bixbyite indium oxide, sodium incorporated on the indium sublattice (Na_In), 6-coordinate In site, mean In–O bond length 2.19 Å, spin-only moments 1 μB (charge +1) and 0 μB (charge 0)
functional: DD-r2SCAN
remark: the same atoms are lower as another defect; the host also self-traps holes; such values missed their lab check
photon energy of vertical emission on hole capture at charge 0, if radiative: 0.25 eV
vertical optical ionization energy, hole to the valence band, initial charge state +1: 2.26 eV

Ta(110) with 0.8 F per nm² on its terrace, etch step *TaF3 + *F → TaF4(g) (the Ta is an adatom, and takes F from the terrace), 1.23 nm² cell
functional: rev-vdW-DF2//r2SCAN+rVV10
remark: not checked against measurements; its electronic state is in doubt
reaction energy to the adsorbed products, before desorption: -0.26 eV

wurtzite aluminum nitride (P63mc), rhenium incorporated on the aluminum sublattice (Re_Al), total magnetic moment 1 μB for q = +3 and 2 μB for q = +2
functional: DD-r2SCAN
remark: from an extrapolated curve; such barriers missed their lab check, and real ones can be far lower
hole capture barrier E_b (classical, CCD, initial charge state q = +2): 0.00 eV

gaseous SnMe3(CH2tBu), name: trimethyl(neopentyl)tin
functional: G0W0@ωB97X-D3(BJ)//ωB97X-D3(BJ)
remark: not checked against measurements
binding energy of occupied level 8 counted down from the HOMO, degenerate levels counted once: 14.2 eV
binding energy of occupied level 9 counted down from the HOMO, degenerate levels counted once: 14.6 eV
binding energy of occupied level 10 counted down from the HOMO, degenerate levels counted once: 15.3 eV
binding energy of occupied level 11 counted down from the HOMO, degenerate levels counted once: 15.4 eV
binding energy of occupied level 12 counted down from the HOMO, degenerate levels counted once: 17.8 eV
binding energy of occupied level 13 counted down from the HOMO, degenerate levels counted once: 21.6 eV

α-quartz SiO2 (P3221), C on Si's site next to a vacancy of O, net spin 1 μB at charge +1 and 0 μB at charge 0, in a metastable form at charge +1
functional: DD-r2SCAN
remark: one charge is never the lowest (negative U); such values missed their lab check
vertical PL energy, conduction band electron captured by the defect at q = +1: 2.25 eV
E_abs for electron photoemission to the conduction band from q = 0 (vertical): 9.36 eV
photon energy of vertical emission on hole capture at charge 0, if radiative: 1.22 eV
vertical optical ionization energy, hole to the valence band, initial charge state +1: 8.33 eV

amorphous In-Zn oxide (In:Zn = 1:3), Zn atom (bonded to 3 O and 1 H; to 3 O without the defect; 1.72 Å from the defect) at interstitial H (charge -1; as H on metal; nearest metals Zn at 1.6 Å, Zn at 1.7 Å, In at 3.0 Å, Zn at 3.0 Å and In at 3.1 Å)
functional: LAK on r2SCAN geometries
remark: such values missed their lab check; a learned potential made the glass; the structure isn't a minimum in HSE06; usually not the lowest form at this charge
⁶⁷Zn quadrupole coupling C_Q (eQV_zz/h): 41.4 MHz

the reaction TaH2(NH3)Cp2* → TaH2(NH2)Cp2* + H* on N-terminated ε-TaN(10-11)
functional: harmonic transition-state theory on RPBE//rev-vdW-DF2
remark: an adsorbate's ring lies on the surface, and has nearly left its metal; the saddle is mainly another motion than the bond's breaking
decadic logarithm of the forward rate coefficient in s⁻¹ at 200 °C: 1.8
decadic logarithm of the forward rate coefficient in s⁻¹ at 300 °C: 3.9
decadic logarithm of the forward rate coefficient in s⁻¹ at 400 °C: 5.5

a-Ga-Zn-O (cation ratio Ga:Zn = 1:2), O atom (bonded to 1 Ga and 2 Zn at 1.85 to 1.94 Å), undefected host, quenched structure no. 7
functional: r2SCAN meta-GGA
remark: such values missed their lab check; a learned potential made the glass
¹⁷O C_Q: 5.27 MHz
electric field gradient asymmetry parameter: 0.42

hydroxylated monoclinic ZrO2(-111), with 4.5 bridging OH per nm², reaction O-H* + AlEt3 → O-AlEt2* + C2H6 (first ligand exchange), slab area 1.33 nm² per cell
functional: r2SCAN+rVV10
TS bond length of the new H-C bond: 1.58 angstrom
TS bond length of the new Al-O bond: 1.88 angstrom
TS bond length of the scissile O-H bond: 1.09 angstrom
TS bond length of the scissile Al-C bond: 2.23 angstrom
lower bound on the magnitude of the unstable-mode frequency at the transition state: 744 cm-1

(NH2 + H)/Si(100)-(2×1) with one pair on every dimer and all pairs oriented alike along the row, band of the C-H stretch of CH2 bonded to C and N (the lower in wavenumber of 2 such; 3 modes per cell) at the reacting site after the step N-H* + Hf(NEtMe)4 → N-Hf(NEtMe)3* + HNEtMe, supercell cross-section 1.2 nm²
functional: rev-vdW-DF2
remark: the product may have lower forms
mean bond length ⟨r⟩ of the stretching bonds: 1.116 angstrom

metathesis reaction SiH(OCH3)3 + AlH3 → SiH2(OCH3)2 + AlH2(CH3O) in the gas phase
functional: r2SCAN-D4//ωB97X-D3(BJ)
remark: not checked against measurements
ΔH of reaction at 298 K: -20.0 kJ mol⁻¹

a-In-Zn-O (cation ratio In:Zn = 2:1), In atom (bonded to 4 O; 3.01 Å from the defect) at an O vacancy holding one H (charge +1; as H on metal; the missing O was bonded to 2 In and 2 Zn; nearest metals Zn at 2.2 Å, Zn at 2.3 Å, In at 2.3 Å, In at 2.6 Å and In at 3.0 Å)
functional: r2SCAN meta-GGA
remark: not checked against measurements; a learned potential made the glass; without the cell's charged background, about 0.2 eV higher per unit of positive charge; with the core hole its sign may differ
ΔE_B(In 1s, initial state) with respect to the pristine-film In average: 0.33 eV
In 1s binding energy shift in the initial-state approximation, relative to the same atom without the defect: 0.04 eV

C diffusion along the Σ5 (001) twist grain boundary in fcc Cu
functional: r2SCAN meta-GGA
remark: this method missed its lab check
energy of substitutional C relative to the lowest-energy C configuration there: 0.82 eV
energy penalty for interstitial occupancy by C relative to its most stable state there: 0.00 eV

aminated monoclinic HfO2(001), with 3.8 bridging NH2 and 3.8 bridging OH per nm², reaction N-H* + AlMe3 → N-AlMe2* + CH4 (first ligand exchange), 1.06 nm² cell
functional: HSE06-D3(BJ)//r2SCAN+rVV10
E_LUMO of the reacted slab vs. vacuum (any gas-phase product removed): -1.99 eV

zinc-blende GaP (F-43m), O on P's site next to interstitial H, charge +2, atom: Ga with 1 O at 2.06 Å and 3 P at 2.32 to 2.38 Å, 2.1 Å from the defect
functional: r2SCAN meta-GGA
Ga Bader charge q (ground state): 0.97 e
change in Ga Bader charge relative to the perfect crystal: 0.17 e

Si0.5Ge0.5(100) surface with OH on the dimer Si and H on the dimer Ge, in a zigzag pattern along each row, gain peak (mostly the antisymmetric Si-O stretch of O bonded to two Si) in the infrared difference spectrum (after less before, reacting groups only, field normal to the surface, 20 cm-1 line width) of the step O-H* + SiMe3(NMe2) → O-SiMe3* + HNMe2, supercell cross-section 1.2 nm²
functional: r2SCAN+rVV10
remark: not checked against measurements; one random arrangement of the alloy; the product may have lower forms
IR intensity increase ΔI per cell, as one line of the same peak height: 190 km/mol